- TaNb2N3 (space group P-3m1), C substituting for N (site 4 of 4), 1 in 24: r²SCAN substitution energy E_sub 1.2 eV